{"formula": "Co substituting for Ru at the Σ3 (111)[1-10] symmetric tilt grain boundary in CsCl-type RuAl", "case": "3.24 solute atoms per nm²", "xc": "DFT-LDA", "remark": "the functionals differ on the solute's moment", "Co impurity moment [μB]": 0.00}